Task: estimate the HSE06-D3(BJ)//r2SCAN+rVV10 with a ωB97M-V cluster correction result for the etch step (*O)3Si(OH) + HCl(g) → (*O)3SiCl + H2O(g) (HCl replacing OH) on amorphous SiO2 with 2.1 OSiMe3 and 2.1 OH per nm² (at the Si that starts bonded to O at 1.60, O at 1.61, O at 1.62 and O at 1.65 Å, whose 1.62 Å bond breaks, 1.45 nm² cell) (remark: r2SCAN+rVV10 missed its lab check on barriers; one patch of a glass that a learned potential made; one site of one small amorphous model).
Answer: activation energy E_a with respect to the adsorbed reactant state 1.26 eV, barrier height relative to the separated reactants 1.02 eV, reverse activation energy relative to the adsorbed products 0.57 eV and overall activation barrier including desorption (largest uphill energy difference from any state to a later one) 1.26 eV

Task: estimate the rev-vdW-DF2//r2SCAN+rVV10 result for the reaction Si3H8(g) + H* → Si2H5* + SiH4(g) (exchange with a surface group; the molecule's Si atom gives one of its own H atoms to the leaving group, and takes the surface's) at a surface Ge atom on H-covered Ge(001)-2×1 (2.56 nm² cell) (remark: not checked against measurements).
Answer: energy barrier measured from the adsorbed state 1.68 eV, transition state energy with respect to the isolated reactants 1.25 eV, reverse activation energy from the adsorbed products 1.96 eV and overall barrier height, largest energy difference between any state and a later, higher one, counting desorption 1.68 eV